compound & symmetry & functional & D(E$_{F}$) [per eV per atom] \\
\hline
Pt3Au & R-3m & r2SCAN meta-GGA & 1.26 \\